monoclinic Hg₂Zn₆S₆TeSe (Pm, no. 6)
functional: vdW-DF2
remark: doubtful: it includes the strain energy of another functional's geometry
excess enthalpy over a mechanical mixture of R3m HgZn₃S₃Te and R3m HgZn₃S₃Se: -0.140 meV per atom